DFT results

transition-state theory on rev-vdW-DF2//r²SCAN+rVV10 run on alpha-cristobalite SiO2 (101) surface, single silanol coverage 4.9 /nm², reaction O-Co(iPr-amd)* + H2 → O-CoH* + HiPr-amd (co-reactant's ligand exchange; following O-H* + Co(iPr-amd)2 → O-Co(iPr-amd)* + HiPr-amd; the grafted Co is bonded to one O and one OH of the surface; iPr-amd = N,N'-diisopropylacetamidinato), periodic surface cell, 1.63 nm² (remark: r2SCAN+rVV10 missed its lab check on barriers; the products lie above the transition state; the reference surface isn't in its lowest form; the reference surface relaxed to a lower form) finished: log10 of the reaction rate per free site in s⁻¹ from the gas at 1 Torr and 100 °C = -2.7, log10 of the reaction rate per free site in s⁻¹ from the gas at 1 Torr and 200 °C = -1.4, log10 of the reaction rate per free site in s⁻¹ from the gas at 1 Torr and 300 °C = -0.5, log10 of the reaction rate per free site in s⁻¹ from the gas at 1 Torr and 400 °C = 0.1
transition-state theory on HSE06-D3(BJ)//r²SCAN+rVV10 with a ωB97M-V cluster correction run on H-passivated diamond(111), reaction NH2(g) + H* → NH3(g) (abstraction by a radical) at a surface C atom, periodic surface cell, 0.88 nm² (remark: r2SCAN+rVV10 missed its lab check on barriers) finished: log10 of the reaction rate per free site in s⁻¹ from the gas at 1 Torr and 700 °C = 2.7, log10 of the reaction rate per free site in s⁻¹ from the gas at 1 Torr and 900 °C = 3.0, log10 of the reaction rate per free site in s⁻¹ from the gas at 1 Torr and 1100 °C = 3.2
transition-state theory on r²SCAN+rVV10 run on AlN(10-10), with one NH2 on each top Al and one H on each top N, reaction N-AlMeCl* + H → N-AlCl* + CH4 (ligand's removal by a hydrogen atom; following N-H* + AlMe2Cl → N-AlMeCl* + CH4; the grafted Al is bonded to one N and one NH2 of the surface), 0.93 nm² cell (remark: not checked against measurements) finished: log10 of the reaction rate per free site (s⁻¹) from the gas phase at 1 Torr and 100 °C = -4.3, log10 of the reaction rate per free site (s⁻¹) from the gas phase at 1 Torr and 200 °C = -2.2, log10 of the reaction rate per free site (s⁻¹) from the gas phase at 1 Torr and 300 °C = -0.9, log10 of the reaction rate per free site (s⁻¹) from the gas phase at 1 Torr and 400 °C = 0.1
transition-state theory on rev-vdW-DF2//r²SCAN+rVV10 run on clean GaAs(001)-c(4×4)α, reaction H2O(g) → OH* + H* (dissociative adsorption; OH goes to the Ga atom and H to the As atom) at the two atoms of one dimer (bare Ga and bare As), the dimer is the middle one of its block, 1.28 nm² cell (remark: r2SCAN+rVV10 missed its lab check on barriers) finished: log10 of the reaction rate per free site in s⁻¹ from the gas at 1 Torr and 400 °C = -2.7, log10 of the reaction rate per free site in s⁻¹ from the gas at 1 Torr and 550 °C = -1.7, log10 of the reaction rate per free site in s⁻¹ from the gas at 1 Torr and 700 °C = -1.0, lg(k/s⁻¹), adsorbed state → TS, at 400 °C = 3.4, lg(k/s⁻¹), adsorbed state → TS, at 550 °C = 5.0, lg(k/s⁻¹), adsorbed state → TS, at 700 °C = 6.0
transition-state theory on ωB97M-V//r²SCAN+rVV10 run on H-saturated Ge(100)-(2×1) dimer surface, one H per dimer atom, reaction Ge-H* + GaMe3 → Ge-GaMe2* + CH4 (ligand exchange on a hydrogen-ended surface), periodic surface cell, 1.28 nm² (remark: not checked against measurements) finished: log10 of the reaction rate per free site in s⁻¹ from the gas at 1 Torr and 100 °C = -9.5, log10 of the reaction rate per free site in s⁻¹ from the gas at 1 Torr and 200 °C = -7.5, log10 of the reaction rate per free site in s⁻¹ from the gas at 1 Torr and 300 °C = -6.1, log10 of the reaction rate per free site in s⁻¹ from the gas at 1 Torr and 400 °C = -5.1, lg(k/s⁻¹), adsorbed state → TS, at 100 °C = -3.7, lg(k/s⁻¹), adsorbed state → TS, at 200 °C = -0.3
transition-state theory on r²SCAN+rVV10 run on hydroxylated monoclinic HfO2 (001) with a bridging OH density of 7.6 nm⁻², reaction O-Zr(C5H5)(NMe2)2* + H2O → O-Zr(C5H5)(NMe2)(OH)* + HNMe2 (co-reactant's ligand exchange; following O-H* + ZrCp(NMe2)3 → O-Zr(C5H5)(NMe2)2* + HNMe2; the grafted Zr is bonded to two O and one OH of the surface), slab area 1.06 nm² per cell (remark: this method missed its lab check on barriers; a higher saddle may lie on the way; the barrier may be largely the molecule's release from another site) finished: log10 of the reaction rate per free site (s⁻¹) from the gas phase at 1 Torr and 200 °C = 3.0, log10 of the reaction rate per free site (s⁻¹) from the gas phase at 1 Torr and 300 °C = 2.9, log10 of the reaction rate per free site (s⁻¹) from the gas phase at 1 Torr and 400 °C = 2.8, log10(k_f/s⁻¹) at 100 °C starting from the adsorbed pre-reaction complex = 1.8, log10(k_f/s⁻¹) at 200 °C starting from the adsorbed pre-reaction complex = 4.1, log10(k_f/s⁻¹) at 300 °C starting from the adsorbed pre-reaction complex = 5.7
transition-state theory on HSE06-D3(BJ)//r²SCAN+rVV10 run on hydroxylated α-Al2O3(0001) (15.3 bridging OH nm⁻²), reaction O-H* + BMe3 → O-BMe2* + CH4 (first ligand exchange), slab area 1.37 nm² per cell (remark: r2SCAN+rVV10 missed its lab check on barriers) finished: log10 of the reaction rate per free site (s⁻¹) from the gas phase at 1 Torr and 100 °C = -12.6, log10 of the reaction rate per free site (s⁻¹) from the gas phase at 1 Torr and 200 °C = -10.2, log10 of the reaction rate per free site (s⁻¹) from the gas phase at 1 Torr and 300 °C = -8.6, log10 of the reaction rate per free site (s⁻¹) from the gas phase at 1 Torr and 400 °C = -7.5, log10(k_f/s⁻¹) at 100 °C starting from the adsorbed pre-reaction complex = -7.3, log10(k_f/s⁻¹) at 200 °C starting from the adsorbed pre-reaction complex = -3.5
transition-state theory on rev-vdW-DF2//r²SCAN+rVV10 run on β-Si3N4(0001) with 6.0 F and 6.0 NH per nm², etch step (*N)SiF3 + COF2(g) → *N(COF) + SiF4(g) (COF2 breaking the last Si-N back bond; once the site has reacted with 2 HF), 1.50 nm² cell (remark: r2SCAN+rVV10 missed its lab check on barriers) finished: log10 of the reaction rate per free site in s⁻¹ from the gas phase at 1 Torr and 25 °C = -34.8, log10 of the reaction rate per free site in s⁻¹ from the gas phase at 1 Torr and 250 °C = -19.8, log10 of the reaction rate per free site in s⁻¹ from the gas phase at 1 Torr and 600 °C = -11.6, log₁₀[k(25 °C)/s⁻¹] for reaction from the adsorbed complex = -28.7, log₁₀[k(250 °C)/s⁻¹] for reaction from the adsorbed complex = -11.9, log₁₀[k(600 °C)/s⁻¹] for reaction from the adsorbed complex = -2.9
transition-state theory on r²SCAN+rVV10 run on stepped Si(001)-(2×1) with rebonded SB steps, H-terminated except at the reaction site, reaction SiH3CH3(g) → SiH3* + CH3* (dissociative adsorption) at the two atoms of the upper terrace's last dimer (bare Si and bare Si), periodic surface cell, 4.73 nm² (remark: this method missed its lab check on barriers; a bare dimer is flat rather than buckled in some state) finished: log10 of the reaction rate per free site in s⁻¹ from the gas at 1 Torr and 400 °C = -5.2, log10 of the reaction rate per free site in s⁻¹ from the gas at 1 Torr and 600 °C = -3.6, log10 of the reaction rate per free site in s⁻¹ from the gas at 1 Torr and 800 °C = -2.5, log10 of the reaction rate per free site in s⁻¹ from the gas at 1 Torr and 1000 °C = -1.8, lg(k/s⁻¹), adsorbed state → TS, at 400 °C = 3.4, lg(k/s⁻¹), adsorbed state → TS, at 600 °C = 5.4
transition-state theory on rev-vdW-DF2//r²SCAN+rVV10 run on otherwise H-covered 4H-SiC(0001), reaction H(g) + SiH2Cl* → SiH2* + HCl(g) (abstraction by a radical) at a surface Si atom, a neighbouring Si bears H, 0.98 nm² cell (remark: r2SCAN+rVV10 missed its lab check on barriers) finished: log10 of the reaction rate per free site in s⁻¹ from the gas at 1 Torr and 1100 °C = 5.0, log10 of the reaction rate per free site in s⁻¹ from the gas at 1 Torr and 1350 °C = 5.1, log10 of the reaction rate per free site in s⁻¹ from the gas at 1 Torr and 1600 °C = 5.2
transition-state theory on HSE06-D3(BJ)//r²SCAN+rVV10 with a ωB97M-V cluster correction run on Si0.5Ge0.5(100)-(2×1), with one Cl on each dimer atom, etch step Cl2(g) → Cl (held as an anion, near the surface but with no covalent bond to it) + Cl (on its neighbour Si and a further Ge), with the surface's Si-Ge parted (the first reaction of Cl2 near the Si-Si back bond of (*Ge)(*Si)SiCl2; once the site has reacted with 1 Cl2), 1.22 nm² cell (remark: r2SCAN+rVV10 missed its lab check on barriers; a higher saddle may lie on the way; another bond may react more easily; includes the strain of a crowded layer; one random arrangement of the alloy) finished: log10 of the reaction rate per free site (s⁻¹) from the gas at 1 Torr and 25 °C = -13.7, log10 of the reaction rate per free site (s⁻¹) from the gas at 1 Torr and 250 °C = -6.7, log10 of the reaction rate per free site (s⁻¹) from the gas at 1 Torr and 600 °C = -2.8, log10 of the rate coefficient in s⁻¹ for crossing the activation barrier from the adsorbed state, 25 °C = -7.1, log10 of the rate coefficient in s⁻¹ for crossing the activation barrier from the adsorbed state, 250 °C = 1.0
transition-state theory on ωB97M-V//r²SCAN+rVV10 run on bare m-WO3(001) surface, etch step CH2F2(g) → CH2F (on 1 O) + F (on 1 W) (CH2F2 breaking its C-F bond), 1.08 nm^2 surface supercell (remark: not checked against measurements) finished: log10 of the reaction rate per free site (s⁻¹) from the gas at 1 Torr and 25 °C = -16.4, log10 of the reaction rate per free site (s⁻¹) from the gas at 1 Torr and 250 °C = -9.0, log10 of the reaction rate per free site (s⁻¹) from the gas at 1 Torr and 600 °C = -4.9, log10 of the rate coefficient in s⁻¹ for crossing the activation barrier from the adsorbed state, 25 °C = -14.6, log10 of the rate coefficient in s⁻¹ for crossing the activation barrier from the adsorbed state, 250 °C = -3.3, log10 of the rate coefficient in s⁻¹ for crossing the activation barrier from the adsorbed state, 600 °C = 2.7